DFT results

* monoclinic HfO2 (P21/c), interstitial Ru, charge +3, spin 1/2, about Ci symmetry, nucleus: O with 4 Hf at 2.15 to 2.71 Å and 1 Ru at 2.18 Å, 2.18 Å from the atom with the most spin, mean of 2 alike: hybrid DFT (HSE06) ¹⁷O principal hyperfine coupling constant (smallest in magnitude) 0.42 MHz, ¹⁷O HFC principal value Aii (second largest in magnitude) 3.39 MHz, ¹⁷O A-tensor eigenvalue of largest magnitude -3.56 MHz, core-polarization contribution to the ¹⁷O isotropic hyperfine coupling constant -0.46 MHz
* alpha-quartz SiO2, interstitial B atom (B(i)), charge +2, spin 1/2, about C1 symmetry, nucleus: O with 1 B at 1.48 Å and 2 Si at 1.77 to 1.79 Å, 1.48 Å from the atom with the most spin: hybrid DFT (HSE06) (remark: this charge is never the stable one) ¹⁷O principal hyperfine coupling constant (smallest in magnitude) -59.9 MHz, ¹⁷O HFC principal value Aii (second largest in magnitude) -61.6 MHz, ¹⁷O A-tensor eigenvalue of largest magnitude -74.4 MHz, core-polarization contribution to the ¹⁷O isotropic hyperfine coupling constant 0.79 MHz